Calculations on ScCo2Sn in P4/mmm, tetragonal (P4/mmm order with 33% unlike pairs) with LDA (remark: doubtful) yield a ΔE vs. Fm-3m order of 188.4 meV per atom.
With CHGNet 0.3.0 (machine-learned potential), we obtain for MgVF6 in P4/mmm, tetragonal (P4/mmm order with 67% unlike pairs) a ΔE vs. Fm-3m order of 33.96 meV per atom.
With RPA@PBEsol, we obtain for Co2FeSi in P4/mmm, tetragonal (remark: doubtful: it includes the strain energy of another functional's geometry) a ΔE vs. Fm-3m order of 117.8 meV per atom.
With HSE, we obtain for Ba2MnTeO6 in P4/mmm, tetragonal (P4/mmm order with 67% unlike pairs) (remark: doubtful: it includes the strain energy of another functional's geometry) a ΔE vs. Fm-3m order of 116.9 meV per atom.
Calculations on Ba2ScBiO6 in P4/mmm, tetragonal (P4/mmm order with 67% unlike pairs) with r²SCAN yield a ΔE vs. Fm-3m order of 35.42 meV per atom.
With LDA, we obtain for Sr2HfNiO6 in P4/mmm, tetragonal (P4/mmm order with 33% unlike pairs) (remark: doubtful: it includes the strain energy of another functional's geometry) a ΔE vs. Fm-3m order of 77.78 meV per atom.
Calculations on HfScIr2 in P4/mmm, tetragonal with RPA@r2SCAN yield a ΔE vs. Fm-3m order of -2.421 meV per atom.
Calculations on Ni2AuIn in P4/mmm, tetragonal with RPA@r2SCAN yield a ΔE vs. Fm-3m order of 29.81 meV per atom.